Simulation summary

* monoclinic ZrO2 (P21/c), Cr on Zr's site, charge +2: DFT (r2SCAN) (remark: such values missed their lab check, which had only other elements; metastable, as the same atoms form a lower defect; the ground state's spin is unsure) Zr 3d XPS binding energy shift from the pristine host (initial-state approximation, one atom 4.2 Å away from the defect center) 0.27 eV